r2SCAN gives a neutral missing Ti atom (next to 6 Ga, 2 Ti and 4 Zn) in monoclinic Ga5Ti5Zn2 (No. 12) (36-atom cell) a DOS within ~0.4 eV of EF of 0.588 states/eV per atom. vdW-DF-cx predicts that the monoclinic Sc6SeTe2 (010) surface (No. 12) (7.6 Å film) has a DOS within ~0.2 eV of EF of 1.138 states/eV per atom. optPBE-vdW gives the hexagonal Ag3Au2La3 (10-10) surface (No. 189) (6.4 Å film) (remark: doubtful) a DOS within ~0.2 eV of EF of 0.821 states/eV per atom. HSE12s predicts that neutral As on the Al site (site 1 of 2) in trigonal Al2AsGa6Sb7 (No. 156) (48-atom cell) (remark: doubtful) has a total magnetic moment per cell of 0.499 μ_B and a maximum site-projected spin moment of 0.046 μ_B. HSE06 gives a neutral La-on-In antisite (12-fold site) in LaCoIn5 (P4/mmm) (28-atom cell, from the pure elements) (remark: doubtful: it includes the strain energy of another functional's geometry) a formation energy of 1.22 eV. PET-OMAD-S (machine-learned potential) gives rhombohedral Cu2Ru3TaTi4 (No. 160) (remark: without LO-TO splitting) a highest Γ-point phonon frequency of 252 1/cm. SCAN gives trigonal Ba2SnTe3 (No. 164) a calculated largest energy gap near the Fermi level of 1.574 eV and a calculated HOMO-LUMO energy gap ΔEHL of 1.574 eV. B3LYP predicts that Na3CuHg2Ge2S8 (C2) has a calculated E_gap of 2.01 eV.